Relaxed structures from a DFT study of interstitial H near the interface of Al2O3 on 4H-SiC(0001)

They can include metastable forms and reference structures, such as a clean host or a free molecule. Learned potentials proposed many of the starting structures, and made any amorphous part.

A periodic cell (Al50C75H5O81Si75, charge -2, net moment 1 μB), relaxed in r2SCAN:
286
Lattice="11.0974 0 0 -0.4268 11.0892 0 0.2194 0.2714 24.2736" pbc="T T T"
C 8.161 0.831 0.133
C 10.336 3.163 0.238
C 7.328 3.767 0.23
C 4.287 4.444 0.159
C 6.512 6.709 0.17
C 0.31 8.29 0.233
C 5.544 9.672 0.166
C 11.082 0.205 0.284
C 5.173 1.567 0.344
C 1.31 5.35 0.347
C 8.609 8.975 0.264
C 2.552 10.633 0.346
C 2.213 2.438 0.362
C 9.45 6.036 0.436
Si 1.659 7.162 0.732
Si 6.47 0.304 0.792
Si 8.619 2.558 0.79
Si 6.845 8.454 0.767
Si 3.849 9.301 0.815
Si 0.81 9.994 0.827
Si 0.457 1.922 0.878
Si 5.627 3.312 0.86
Si 7.726 5.481 0.886
Si 4.984 5.99 0.902
Si 8.967 10.737 0.883
Si 3.476 1.186 1.011
Si 2.635 4.149 0.972
Si 10.717 4.823 1.041
Si 9.843 7.763 1
C 6.457 0.333 2.724
C 8.6 2.563 2.733
C 1.754 7.04 2.704
C 6.884 8.477 2.705
C 3.869 9.234 2.725
C 0.883 9.996 2.749
C 3.463 1.126 2.85
C 0.489 1.865 2.782
C 5.601 3.305 2.77
C 2.617 4.085 2.833
C 7.733 5.517 2.787
C 4.747 6.257 2.756
C 8.999 10.711 2.778
C 10.721 4.801 2.877
C 9.854 7.761 2.854
Si 5.165 7.999 3.341
Si 1.744 0.614 3.409
Si 9.866 1.349 3.393
Si 6.888 2.063 3.363
Si 3.909 2.847 3.441
Si 0.911 3.57 3.45
Si 9 4.284 3.42
Si 6.03 5.026 3.392
Si 3.03 5.824 3.389
Si 0.064 6.542 3.424
Si 8.143 7.246 3.406
Si 2.168 8.749 3.367
Si 10.285 9.492 3.412
Si 7.297 10.199 3.375
Si 4.327 10.948 3.383
C 1.752 0.599 5.304
C 9.868 1.343 5.298
C 6.881 2.067 5.278
C 3.898 2.828 5.326
C 0.911 3.556 5.332
C 9.007 4.287 5.314
C 6.026 5.03 5.299
C 3.037 5.791 5.295
C 0.059 6.521 5.317
C 8.148 7.25 5.303
C 5.168 7.991 5.261
C 2.179 8.735 5.281
C 10.293 9.482 5.305
C 7.302 10.199 5.281
C 4.318 10.944 5.284
Si 6.452 0.342 5.904
Si 3.465 1.089 5.914
Si 0.478 1.827 5.932
Si 8.578 2.564 5.922
Si 5.613 3.31 5.922
Si 2.617 4.061 5.934
Si 10.72 4.789 5.933
Si 7.728 5.524 5.926
Si 4.748 6.27 5.91
Si 1.76 7.013 5.931
Si 9.862 7.751 5.917
Si 6.869 8.48 5.913
Si 3.889 9.219 5.906
Si 0.904 9.961 5.922
Si 9.007 10.704 5.914
C 6.445 0.338 7.792
C 3.465 1.084 7.802
C 0.481 1.817 7.819
C 8.573 2.561 7.814
C 5.612 3.309 7.811
C 2.616 4.048 7.823
C 10.718 4.78 7.821
C 7.736 5.527 7.811
C 4.746 6.265 7.806
C 1.758 6.994 7.822
C 9.863 7.746 7.8
C 6.869 8.477 7.803
C 3.888 9.217 7.808
C 0.908 9.946 7.81
C 9.007 10.699 7.803
Si 8.141 0.829 8.434
Si 5.176 1.579 8.421
Si 2.194 2.317 8.442
Si 10.285 3.043 8.434
Si 4.328 4.538 8.44
Si 9.439 6.027 8.447
Si 3.465 7.492 8.45
Si 0.47 8.22 8.448
Si 8.576 8.97 8.436
Si 2.609 10.451 8.447
Si 10.724 11.171 8.437
Si 7.312 3.816 8.459
Si 1.328 5.267 8.46
Si 6.455 6.75 8.45
Si 5.597 9.705 8.45
C 8.124 0.817 10.329
C 5.175 1.586 10.292
C 10.273 3.021 10.314
C 4.327 4.526 10.338
C 9.452 6.034 10.32
C 6.458 6.742 10.333
C 3.454 7.484 10.349
C 0.474 8.2 10.341
C 8.571 8.97 10.315
C 10.73 11.149 10.326
C 2.201 2.314 10.352
C 7.32 3.829 10.376
C 1.323 5.24 10.369
C 5.593 9.699 10.353
C 2.608 10.455 10.351
Si 0.477 1.797 10.904
Si 8.558 2.535 10.899
Si 5.618 3.299 10.929
Si 2.624 4.037 10.949
Si 4.759 6.26 10.948
Si 8.997 10.684 10.912
Si 6.411 0.337 10.973
Si 3.487 1.092 10.952
Si 10.68 4.758 10.953
Si 7.773 5.578 11.033
Si 1.745 6.962 10.963
Si 9.851 7.754 10.969
Si 6.87 8.459 10.997
Si 3.889 9.207 10.953
Si 0.91 9.91 10.971
H 0.513 1.754 12.378
H 4.731 6.232 12.438
O 10.543 4.668 12.534
O 9.059 10.74 12.546
O 6.205 0.421 12.611
O 3.631 1.166 12.627
O 8.444 2.451 12.556
O 5.6 3.2 12.598
O 2.777 4.023 12.628
O 1.802 6.909 12.615
O 9.728 7.91 12.621
O 6.896 8.324 12.595
O 3.828 9.306 12.591
O 0.906 9.697 12.611
O 7.949 5.749 12.656
Al 4.266 10.851 13.484
Al 4.013 2.877 13.563
Al 8.06 7.421 13.577
Al 6.896 2.313 13.732
Al 9.361 4.055 13.689
Al 1.96 8.441 13.715
Al 10.117 9.398 13.741
Al 9.57 1.015 13.776
Al 2.552 5.364 13.974
O 10.339 2.583 14.144
O 10.465 11.077 14.434
O 7.965 1.005 14.601
O 5.12 1.903 14.633
O 7.728 3.737 14.566
O 8.64 8.878 14.641
O 2.712 10.082 14.593
O 3.929 4.329 14.739
O 2.842 7.018 14.72
O 0.439 8.717 14.781
O 2.03 1.621 14.866
O 1.25 4.495 14.946
Al 1.093 10.991 14.882
Al 0.712 2.746 15.087
O 9.747 5.183 15.065
O 5.15 10.476 15.116
O 7.595 6.769 15.237
Al 7.906 5.087 15.74
Al 6.697 11.148 15.778
Al 0.129 5.453 15.972
Al 3.852 9.554 16.046
Al 4.744 1.305 16.259
Al 8.085 8.325 16.275
Al 4.446 4.304 16.431
Al 2.899 7.115 16.499
O 10.981 2.31 16.647
O 0.989 6.836 16.602
O 4.601 7.971 16.622
Al 0.356 8.547 16.634
O 0.613 10.602 16.616
O 6.233 4.288 16.727
O 2.338 8.822 16.847
O 6.406 1.335 16.887
O 7.353 9.986 16.892
O 3.491 11.04 17.046
O 9.68 8.423 17.138
O 4.042 2.689 17.157
O 3.25 5.436 17.221
O 8.817 4.995 17.334
Al 0.271 0.865 17.567
O 0.327 4.627 17.577
Al 6.89 2.885 17.694
O 7.184 7.406 17.733
Al 10.036 3.505 17.771
Al 1.934 10.347 17.883
O 8.566 2.514 18.056
Al 5.392 7.711 18.262
O 1.872 0.989 18.387
Al 1.869 5.043 18.368
Al 8.504 6.393 18.402
O 9.7 11.149 18.515
Al 3.274 2.031 18.623
O 0.602 8.906 18.581
Al 7.065 10.276 18.666
O 5.495 9.507 18.881
Al 9.899 8.982 19.001
O 3.711 7.612 19.09
O 2.355 3.469 19.191
O 10.644 2.593 19.269
O 6.203 3.362 19.343
Al 9.213 1.357 19.411
O 9.723 7.176 19.4
O 2.62 9.884 19.442
O 7.368 0.786 19.549
Al 2.03 8.116 19.508
O 4.588 1.106 19.555
O 1.57 6.276 19.579
O 5.569 6.32 19.589
O 8.151 9.288 19.573
Al 4.227 10.387 19.726
O 8.191 5.347 19.82
Al 6.529 4.972 20.033
Al 0.996 2.849 20.204
Al 6.022 1.96 20.443
Al 4.197 6.92 20.704
Al 9.394 6.285 20.944
O 10.158 9.515 20.911
O 9.693 0.946 21.131
O 1.598 1.395 21.089
O 0.703 4.24 21.207
O 2.541 7.784 21.309
Al 1.556 6.009 21.417
Al 8.435 9.168 21.359
O 3.467 5.422 21.481
O 4.289 10.065 21.469
O 4.533 2.567 21.616
Al -0.143 11.139 21.566
O 10.97 6.93 21.729
O 8.125 7.383 21.662
O 7.326 2.299 21.783
O 6.455 5.027 21.854
O 5.408 7.794 21.878
O 7.165 10.332 21.938
O 1.095 9.827 22.029
Al 3.077 1.521 22.126
O 9.282 4.725 22.077
Al 8.387 0.877 22.373
Al 2.753 9.327 22.358
Al 6.701 6.755 22.49
Al 10.974 8.582 22.521
Al 5.65 9.551 22.477
Al 7.725 3.919 22.552
Al 4.027 4.122 22.554
Al 10.901 4.27 22.736
O 9.268 9.186 23.113
O 2.894 11.156 23.141
O 11.066 0.674 23.165
O 2.663 2.904 23.163
O 1.253 5.361 23.203
H 5.359 1.847 23.525
H 9.716 6.358 23.623
H 4.019 7.474 23.712
C 3.315 8.221 24.083

A periodic cell (Al50C75H5O81Si75, charge -1), relaxed in r2SCAN:
286
Lattice="11.0974 0 0 -0.4268 11.0892 0 0.2194 0.2714 24.2736" pbc="T T T"
C 8.166 0.789 0.144
C 5.563 9.628 0.142
C 10.324 3.098 0.243
C 7.318 3.738 0.238
C 4.29 4.457 0.196
C 6.456 6.659 0.201
C 0.419 8.183 0.213
C 2.602 10.507 0.215
C -0.002 0.144 0.267
C 5.177 1.53 0.32
C 3.423 7.455 0.289
C 8.662 8.918 0.258
C 2.224 2.362 0.361
C 1.283 5.245 0.393
C 9.445 5.985 0.434
Si 6.475 0.266 0.79
Si 8.607 2.514 0.803
Si 4.735 6.189 0.799
Si 6.873 8.402 0.761
Si 3.896 9.191 0.821
Si 0.851 9.92 0.76
Si 0.459 1.861 0.881
Si 5.61 3.276 0.851
Si 7.715 5.455 0.886
Si 1.694 7.016 0.868
Si 8.981 10.687 0.885
Si 3.49 1.085 0.963
Si 2.64 4.068 0.998
Si 9.9 7.7 0.988
Si 10.693 4.75 1.062
C 6.455 0.291 2.72
C 8.594 2.519 2.738
C 4.736 6.22 2.728
C 6.89 8.441 2.699
C 3.871 9.198 2.725
C 0.898 9.947 2.708
C 3.463 1.066 2.813
C 0.488 1.816 2.78
C 5.597 3.27 2.76
C 2.612 4.033 2.85
C 7.721 5.476 2.785
C 1.739 6.973 2.778
C 9.868 7.71 2.845
C 9.003 10.665 2.776
C 10.708 4.748 2.894
Si 5.171 7.951 3.344
Si 1.747 0.562 3.395
Si 9.864 1.304 3.395
Si 6.883 2.023 3.364
Si 3.905 2.793 3.431
Si 8.986 4.238 3.431
Si 6.014 4.995 3.396
Si 3.039 5.766 3.418
Si 8.146 7.208 3.4
Si 2.168 8.705 3.374
Si 10.295 9.447 3.399
Si 7.299 10.159 3.376
Si 4.328 10.904 3.385
Si 0.904 3.519 3.462
Si 0.05 6.485 3.46
C 1.753 0.555 5.295
C 9.866 1.302 5.298
C 6.876 2.026 5.278
C 3.896 2.778 5.318
C 0.906 3.512 5.34
C 8.998 4.246 5.322
C 6.016 4.995 5.296
C 3.037 5.745 5.314
C 0.05 6.474 5.339
C 8.149 7.212 5.299
C 5.167 7.953 5.264
C 2.179 8.695 5.285
C 10.298 9.441 5.297
C 7.301 10.16 5.281
C 4.317 10.903 5.284
Si 6.451 0.301 5.91
Si 3.463 1.045 5.917
Si 0.477 1.782 5.934
Si 8.574 2.521 5.927
Si 5.608 3.268 5.921
Si 2.616 4.013 5.94
Si 10.713 4.743 5.946
Si 7.723 5.487 5.928
Si 4.745 6.232 5.923
Si 1.758 6.971 5.939
Si 9.86 7.713 5.925
Si 6.869 8.442 5.917
Si 3.889 9.18 5.912
Si 0.905 9.921 5.924
Si 9.008 10.663 5.915
C 6.443 0.296 7.801
C 3.464 1.044 7.806
C 0.481 1.776 7.821
C 8.571 2.518 7.819
C 5.611 3.27 7.811
C 2.617 4.005 7.827
C 10.716 4.737 7.83
C 7.734 5.49 7.812
C 4.747 6.228 7.816
C 1.758 6.956 7.829
C 9.862 7.71 7.806
C 6.868 8.438 7.81
C 3.887 9.177 7.814
C 0.909 9.908 7.814
C 9.006 10.659 7.806
Si 8.139 0.788 8.443
Si 5.176 1.539 8.428
Si 2.193 2.275 8.447
Si 10.284 3.002 8.441
Si 4.329 4.499 8.444
Si 9.439 5.989 8.45
Si 8.575 8.933 8.444
Si 10.723 11.132 8.439
Si 7.313 3.778 8.46
Si 1.329 5.226 8.461
Si 6.457 6.712 8.46
Si 3.464 7.454 8.457
Si 0.472 8.182 8.453
Si 5.594 9.663 8.462
Si 2.61 10.414 8.453
C 8.119 0.777 10.343
C 5.177 1.548 10.303
C 10.273 2.983 10.322
C 4.33 4.487 10.34
C 9.456 6 10.323
C 6.463 6.704 10.346
C 0.48 8.166 10.348
C 8.572 8.935 10.324
C 10.729 11.114 10.327
C 2.2 2.277 10.358
C 7.324 3.795 10.377
C 1.327 5.203 10.368
C 3.455 7.445 10.358
C 5.584 9.653 10.372
C 2.61 10.422 10.363
Si 0.477 1.76 10.91
Si 8.557 2.499 10.907
Si 5.625 3.264 10.927
Si 2.626 4 10.949
Si 8.999 10.651 10.919
Si 6.403 0.29 10.991
Si 3.488 1.062 10.965
Si 10.687 4.723 10.953
Si 7.783 5.541 11.041
Si 4.762 6.22 10.954
Si 1.747 6.92 10.966
Si 9.857 7.72 10.971
Si 6.873 8.421 11.01
Si 3.877 9.165 10.97
Si 0.909 9.88 10.969
H 0.511 1.712 12.385
H 4.729 6.192 12.445
O 10.572 4.652 12.537
O 6.175 0.337 12.625
O 3.631 1.149 12.647
O 8.444 2.431 12.567
O 5.618 3.18 12.599
O 2.779 3.998 12.628
O 1.819 6.869 12.623
O 9.751 7.886 12.624
O 6.912 8.289 12.61
O 3.758 9.258 12.626
O 0.906 9.682 12.615
O 9.081 10.72 12.556
O 7.984 5.71 12.667
Al 4.237 10.834 13.503
Al 4.035 2.887 13.564
Al 8.098 7.403 13.581
Al 9.374 4.072 13.688
Al 2.022 8.449 13.688
Al 10.149 9.402 13.721
Al 9.577 1.018 13.773
Al 6.907 2.341 13.761
Al 2.552 5.378 13.945
O 10.343 2.587 14.151
O 10.463 11.077 14.458
O 7.967 1.011 14.602
O 7.748 3.746 14.584
O 8.698 8.853 14.644
O 5.143 1.94 14.655
O 3.939 4.354 14.72
O 2.852 7.034 14.72
O 2.742 10.104 14.654
O 0.496 8.76 14.789
O 2.027 1.594 14.912
Al 1.085 10.965 14.91
O 1.268 4.497 14.95
Al 0.723 2.743 15.085
O 9.764 5.199 15.07
O 7.613 6.775 15.245
O 5.117 10.554 15.202
Al 7.921 5.098 15.747
Al 6.722 11.174 15.8
Al 0.15 5.461 15.967
Al 3.854 9.561 16.113
Al 4.766 1.261 16.259
Al 8.132 8.328 16.27
Al 4.452 4.297 16.405
Al 2.915 7.113 16.489
O 1.006 6.852 16.613
O 4.609 7.963 16.613
Al 0.379 8.565 16.62
O 10.988 2.324 16.654
O 6.232 4.298 16.732
O 0.62 10.586 16.663
O 6.419 1.343 16.915
O 2.358 8.826 16.936
O 7.42 9.997 16.868
O 4.027 2.675 17.112
O 3.265 5.44 17.224
O 9.725 8.436 17.166
O 3.535 11.01 17.215
O 8.828 5 17.342
Al 0.255 0.872 17.567
O 0.335 4.647 17.583
Al 6.891 2.906 17.7
O 7.213 7.408 17.729
Al 10.04 3.52 17.765
Al 1.898 10.341 17.985
O 8.566 2.532 18.06
Al 5.425 7.717 18.239
O 1.855 0.993 18.423
Al 1.883 5.043 18.357
Al 8.524 6.395 18.41
O 9.673 11.167 18.515
Al 3.263 2.06 18.583
Al 7.143 10.281 18.642
O 0.656 8.941 18.66
O 5.547 9.525 18.761
Al 9.914 8.97 19.029
O 3.73 7.689 19.094
O 2.356 3.482 19.185
O 10.643 2.611 19.265
Al 9.2 1.388 19.409
O 6.222 3.392 19.352
O 9.758 7.162 19.41
O 7.368 0.778 19.55
O 4.596 1.208 19.519
Al 2.033 8.04 19.493
Al 4.335 10.512 19.52
O 1.619 6.258 19.614
O 5.559 6.352 19.6
O 8.153 9.25 19.58
O 2.642 9.984 19.653
O 8.188 5.367 19.832
Al 6.525 5.002 20.039
Al 0.998 2.848 20.19
Al 6.024 1.999 20.457
Al 4.212 6.99 20.722
O 10.157 9.526 20.884
Al 9.401 6.276 20.958
O 9.694 0.988 21.124
O 1.6 1.415 21.101
O 0.707 4.223 21.22
O 2.604 7.939 21.314
O 4.475 10.219 21.297
Al 8.465 9.145 21.372
O 3.443 5.505 21.536
Al 1.538 5.936 21.45
O 4.534 2.638 21.617
Al 2.707 9.748 21.59
Al -0.208 11.171 21.559
O 11.014 6.925 21.711
O 8.129 7.369 21.686
O 7.327 2.3 21.793
O 6.437 5.04 21.861
O 5.41 7.843 21.896
O 1.042 9.905 22.026
O 7.239 10.33 21.96
Al 3.086 1.609 22.117
O 9.285 4.711 22.08
Al 8.41 0.883 22.39
Al 5.686 9.603 22.435
Al 6.689 6.766 22.517
Al -0.046 8.556 22.535
Al 7.714 3.923 22.559
Al 4.048 4.18 22.584
Al 10.89 4.219 22.754
O 2.961 11.146 22.99
O 9.341 9.14 23.109
O 11.01 0.671 23.167
O 2.648 2.942 23.172
O 1.22 5.337 23.235
H 5.383 1.806 23.501
H 3.595 7.684 23.469
H 9.721 6.301 23.621

A periodic cell (Al50C75H5O81Si75, charge +1), relaxed in r2SCAN:
286
Lattice="11.0974 0 0 -0.4268 11.0892 0 0.2194 0.2714 24.2736" pbc="T T T"
C 8.161 0.783 0.127
C 10.308 3.058 0.219
C 7.292 3.732 0.215
C 4.27 4.419 0.199
C 6.462 6.64 0.231
C 0.412 8.194 0.208
C 5.565 9.614 0.177
C 0.039 0.068 0.296
C 5.155 1.501 0.316
C 3.405 7.476 0.294
C 8.649 8.897 0.268
C 2.567 10.45 0.283
C 2.198 2.313 0.38
C 1.273 5.224 0.353
C 9.438 5.964 0.423
Si 6.469 0.251 0.813
Si 8.586 2.504 0.8
Si 4.73 6.171 0.798
Si 6.871 8.385 0.803
Si 0.441 1.817 0.884
Si 5.599 3.248 0.865
Si 7.713 5.433 0.911
Si 1.672 7.003 0.881
Si 3.904 9.186 0.9
Si 0.852 9.878 0.896
Si 8.98 10.665 0.865
Si 3.473 1.047 0.987
Si 2.611 4.035 1.005
Si 10.685 4.727 1.045
Si 9.89 7.683 0.994
C 6.453 0.279 2.727
C 8.585 2.506 2.726
C 4.721 6.206 2.719
C 6.888 8.422 2.717
C 3.458 1.038 2.826
C 0.476 1.786 2.775
C 5.589 3.25 2.758
C 2.599 4.009 2.845
C 7.716 5.455 2.791
C 1.729 6.949 2.779
C 9.864 7.69 2.845
C 3.873 9.181 2.771
C 0.899 9.908 2.781
C 9.007 10.651 2.758
C 10.704 4.725 2.874
Si 1.741 0.541 3.424
Si 9.854 1.287 3.399
Si 6.879 2.01 3.375
Si 3.897 2.771 3.439
Si 8.982 4.22 3.436
Si 6.006 4.978 3.401
Si 3.028 5.742 3.424
Si 8.144 7.189 3.415
Si 5.171 7.931 3.37
Si 2.17 8.674 3.418
Si 10.283 9.424 3.426
Si 7.301 10.146 3.385
Si 4.329 10.891 3.416
Si 0.893 3.494 3.463
Si 0.041 6.462 3.468
C 1.748 0.542 5.308
C 9.859 1.288 5.296
C 6.872 2.015 5.279
C 3.89 2.764 5.318
C 0.9 3.496 5.335
C 8.996 4.232 5.319
C 6.01 4.982 5.293
C 3.033 5.728 5.312
C 0.045 6.458 5.339
C 8.146 7.197 5.304
C 5.165 7.935 5.275
C 2.178 8.673 5.307
C 10.288 9.425 5.309
C 7.299 10.148 5.282
C 4.315 10.891 5.301
Si 6.45 0.29 5.921
Si 3.459 1.034 5.932
Si 0.469 1.77 5.943
Si 8.571 2.509 5.934
Si 5.603 3.256 5.927
Si 2.61 3.998 5.944
Si 7.719 5.474 5.932
Si 4.741 6.217 5.933
Si 9.855 7.697 5.937
Si 6.868 8.429 5.927
Si 3.888 9.165 5.93
Si 0.899 9.905 5.938
Si 9.002 10.651 5.926
Si 10.709 4.729 5.952
Si 1.753 6.952 5.952
C 6.441 0.289 7.805
C 3.461 1.037 7.813
C 0.476 1.77 7.824
C 8.569 2.512 7.82
C 5.607 3.262 7.811
C 2.612 3.995 7.826
C 10.713 4.729 7.831
C 7.731 5.481 7.812
C 4.745 6.218 7.82
C 1.755 6.944 7.833
C 9.86 7.701 7.811
C 6.866 8.43 7.814
C 3.885 9.168 7.823
C 0.905 9.898 7.82
C 9.002 10.653 7.809
Si 8.136 0.783 8.446
Si 5.173 1.534 8.432
Si 10.28 2.996 8.445
Si 4.324 4.49 8.447
Si 8.573 8.927 8.448
Si 10.719 11.127 8.441
Si 2.189 2.269 8.453
Si 7.309 3.771 8.461
Si 1.327 5.218 8.464
Si 9.436 5.981 8.452
Si 6.456 6.703 8.466
Si 3.462 7.444 8.463
Si 0.47 8.172 8.458
Si 5.592 9.656 8.468
Si 2.607 10.407 8.459
C 8.117 0.779 10.342
C 5.175 1.548 10.304
C 10.27 2.984 10.326
C 4.326 4.484 10.341
C 9.455 5.998 10.322
C 8.57 8.935 10.326
C 10.725 11.114 10.324
C 2.196 2.276 10.364
C 7.321 3.794 10.375
C 1.329 5.202 10.366
C 6.464 6.698 10.354
C 3.454 7.439 10.361
C 0.481 8.161 10.352
C 5.582 9.651 10.375
C 2.607 10.421 10.366
Si 0.473 1.758 10.911
Si 8.553 2.501 10.903
Si 5.621 3.265 10.926
Si 10.693 4.726 10.947
Si 8.995 10.654 10.916
Si 6.403 0.292 10.986
Si 3.487 1.064 10.966
Si 2.623 4 10.953
Si 7.787 5.536 11.042
Si 4.761 6.215 10.957
Si 1.749 6.915 10.97
Si 9.856 7.719 10.967
Si 6.871 8.419 11.007
Si 3.873 9.16 10.966
Si 0.903 9.881 10.957
H 0.504 1.709 12.386
H 4.723 6.185 12.45
O 10.601 4.676 12.533
O 6.18 0.345 12.619
O 3.634 1.156 12.647
O 8.434 2.45 12.567
O 5.613 3.201 12.6
O 2.774 4.019 12.636
O 1.832 6.868 12.637
O 9.751 7.899 12.622
O 6.91 8.285 12.607
O 3.743 9.253 12.623
O 0.88 9.686 12.606
O 9.08 10.742 12.551
O 8.018 5.692 12.678
Al 4.246 10.832 13.472
Al 4.02 2.919 13.564
Al 9.357 4.131 13.649
Al 8.126 7.437 13.555
Al 9.572 1.064 13.75
Al 2.009 8.493 13.672
Al 10.177 9.452 13.686
Al 6.91 2.377 13.755
Al 2.553 5.441 13.918
O 10.328 2.642 14.134
O 10.492 11.141 14.416
O 7.968 1.042 14.609
O 5.149 1.98 14.647
O 7.745 3.78 14.601
O 8.706 8.932 14.614
O 2.712 10.159 14.61
O 3.937 4.419 14.731
O 2.873 7.102 14.73
O 0.475 8.762 14.784
O 2.046 1.708 14.889
Al 1.103 11.085 14.872
Al 0.711 2.827 15.044
O 1.273 4.574 14.964
O 9.771 5.257 15.044
O 5.147 10.487 15.139
O 7.629 6.84 15.238
Al 7.955 5.157 15.714
Al 6.69 11.19 15.771
Al 0.144 5.514 15.972
Al 3.819 9.637 16.057
Al 4.744 1.392 16.244
Al 8.162 8.401 16.205
Al 4.449 4.415 16.411
Al 2.846 7.179 16.481
O 10.96 2.407 16.625
Al 0.382 8.631 16.601
O 0.596 10.698 16.625
O 0.986 6.901 16.655
O 6.237 4.41 16.762
O 4.546 8.022 16.784
O 6.403 1.387 16.898
O 2.324 8.897 16.875
O 7.365 10.022 16.9
O 3.477 11.138 17.04
O 4.063 2.796 17.141
O 9.711 8.465 17.152
O 8.898 5.071 17.307
O 3.267 5.56 17.284
Al 0.236 0.968 17.56
O 0.35 4.715 17.642
Al 6.858 2.961 17.662
Al 10.04 3.58 17.735
O 7.321 7.464 17.701
Al 1.927 10.472 17.858
O 8.531 2.633 18.084
Al 5.659 7.804 18.13
Al 8.673 6.493 18.332
O 1.848 1.139 18.386
Al 1.881 5.182 18.405
O 9.665 11.228 18.547
Al 3.296 2.136 18.582
O 0.579 9.075 18.624
Al 7.12 10.324 18.678
O 5.543 9.478 18.888
Al 9.897 9.093 18.965
O 10.641 2.613 19.214
O 2.403 3.587 19.234
O 6.17 3.452 19.34
Al 9.154 1.474 19.392
O 5.404 6.451 19.443
O 9.818 7.257 19.427
O 2.67 10.04 19.38
O 4.608 1.187 19.485
O 7.365 0.823 19.558
O 8.193 9.326 19.616
O 8.149 5.51 19.738
O 1.69 6.424 19.724
Al 4.301 10.468 19.673
Al 1.785 8.444 19.82
Al 6.504 5.094 19.911
Al 1.016 2.84 20.094
Al 5.964 2.025 20.42
O 3.411 8.138 20.553
Al 9.364 6.3 20.913
Al 4.567 6.991 20.914
O 1.51 1.38 21.05
O 10.219 9.716 20.978
O 9.617 1.196 21.203
O 0.618 4.185 21.166
Al 1.259 5.868 21.395
Al 8.514 9.202 21.408
O 4.507 10.312 21.444
Al 11.142 0.292 21.491
O 1.381 8.994 21.525
O 4.435 2.559 21.593
O 8.233 7.415 21.694
O 7.201 2.348 21.791
O 6.435 5.16 21.757
O 3.558 5.619 21.786
O 10.909 6.874 21.755
O 5.735 7.924 21.864
O 9.219 4.695 22.018
Al 3.031 9.287 22.046
O 7.279 10.396 21.958
Al 2.987 1.414 22.116
Al 8.268 0.968 22.393
Al 7.637 3.962 22.525
Al -0.041 8.571 22.539
Al 5.779 9.648 22.492
H 3.423 6.257 22.559
Al 6.869 6.794 22.586
Al 4.02 3.969 22.687
Al 10.802 4.169 22.735
O 2.742 10.923 23.023
O 0.382 0.3 23.143
O 3.443 7.901 23.109
O 9.332 9.139 23.124
O 2.626 2.796 23.175
O 1.224 5.263 23.176
H 5.368 1.752 23.494
H 9.706 6.29 23.61
